DFT results

hybrid DFT (HSE06) run on orthorhombic TlO4Cl (Pnma), (001) surface, 7.5 Å film finished: ionization energy = 8.4 eV
hybrid DFT (HSE06) run on Ti2Te3 (C2/m), (100) surface, 6.0 Å slab finished: ionization energy = 4.7 eV